DFT results

γ-tellurium(IV) oxide, (010) slab, d_slab = 5.1 Å by DFT-PBE -> ionisation energy 5.86 eV
titanium disulphide (space group P-3m1, no. 164), 2D sheet, thickness of 4 layers by vdW-DF2 -> work function Φ 6.04 eV
scotlandite (lead sulphite), (010) slab, d_slab = 10.8 Å by LAK -> E_vac − E_CBM 2.92 eV
ordered In0.75Ga0.25P (space group P1, no. 1), zinc-on-indium substitution (site 3 of 3), substitution level 1/12 by DFT (r2SCAN) -> a-axis length 4.053 Å, lattice parameter b 7.045 Å, c-axis lattice parameter 7.080 Å, average distance from the impurity site to the 4 nearest atoms 2.373 Å, ΔV_atom/V_atom -1.750 %
ordered In0.5Al0.25Ga0.25P0.75As0.25 (space group Pm, no. 6) by DFT (LDA) (remark: doubtful: it includes the strain energy of another functional's geometry) -> alloy formation enthalpy from the R3m parent compounds In2Ga2P3As and In2Al2P3As 1.158 meV atom⁻¹
hexagonal lanthanum sesquioxide (space group P-3m1, no. 164), neutral missing oxygen atom (6-fold site), 30-atom host supercell, La-rich regime by DFT-PBE (remark: doubtful: it includes the strain energy of another functional's geometry) -> defect formation enthalpy ΔH_f 0.79 eV
AlMgB4 (space group Immm, no. 71) by DFT (LDA) -> density of electronic states g(E) within roughly 0.4 eV on either side of the Fermi level 0.139 states/eV per atom
Fe2O3 (space group R-3c), (0001) surface, 4.4 Å film by DFT-PBE -> magnetic moment per atom 1.06 μB/atom
GeSb2Se4 (space group R3m, no. 160) by DFT (LDA) -> formation energy -0.22 eV per atom
beta-AuTi3, lithium-on-gold substitution, substitution level 1/8 by DFT-PBEsol -> density of electronic states g(E) within roughly 0.4 eV on either side of the Fermi level 1.142 states/eV per atom
chalcopyrite-type zinc tin antimonide, indium-on-tin substitution, substitution level 1/8 by DFT-PBEsol -> substitutional energy -0.01 eV
AgKTe (space group P4/nmm, no. 129), (100) slab, d_slab = 7.1 Å by DFT-PBEsol -> nearest-neighbor distance averaged over all atoms 2.955 Å, vertical distance between the film's topmost and bottommost nuclei 5.140 Å, shortest nearest-neighbor distance 2.748 Å
Mo3NaSe3 (space group P63/m, no. 176), (0001) slab, d_slab = 11.2 Å by DFT-PBE -> work function Φ 4.51 eV
SnTiSr2O6 (space group I4/m, no. 87) by DFT-PBE -> theoretical E_g 3.12 eV
NaAuF4 (space group I4/mcm), Mg substituting for Au, 1 in 4 by DFT-PBE (remark: doubtful) -> substitutional energy -4.73 eV
MoWNb (space group Cmcm, no. 63), (001) slab, d_slab = 11.4 Å by DFT-PBE -> work function Φ 4.53 eV